DFT results

The point defect Au<sub>i</sub> in beta-gallium oxide was studied in HSE06, where its transition level above valence band (+3/+1) equals 1.09 eV and its transition level below conduction band (+3/+1) equals 3.12 eV. Within r2SCAN+rVV10, a (011)-oriented surface of Sn(SCN)F in #62 (Sn-terminated, with NF beneath) is found to have a surface energy of 0.21 J/m2. Within r2SCAN+rVV10 with HSE06 band edges, the point defect V<sub>Ag</sub> in CaAgBi in #186 (remark: Its formation energy is below zero at every Fermi level, so either the crystal takes up this defect in bulk, or a competing phase that would limit it isn't listed) is found to have a transition level above valence band (0/-1) of 0.00 eV and a transition level below conduction band (0/-1) of 0.12 eV. Within DD-RSH-CAM, the point defect As<sub>i</sub> in magnesium arsenide in #206 (remark: further charges may be stable) is found to have a transition level above valence band (0/-1) of 1.10 eV and a transition level below conduction band (0/-1) of 1.22 eV. Within r2SCAN, a (110)-oriented surface of FeIr<sub>4</sub> in #87 (Fe-terminated, with Ir beneath) is found to have a work function of 4.28 eV. Within r2SCAN, the (201) surface of V2MoO8 in C2/m (ending in half a plane of MoO over O, from the bulk band edges) is found to have an electron affinity of 6.84 eV. Within r2SCAN, interstitial Ni diffusion in zinc selenide (neutral) is found to have a migration barrier (in all three dimensions) of 0.49 eV. Within r2SCAN+rVV10, the (10-17) surface of SrCaTe2 in R-3m (ending in half a plane of Sr over Te) is found to have a theoretical gap at face of 1.96 eV.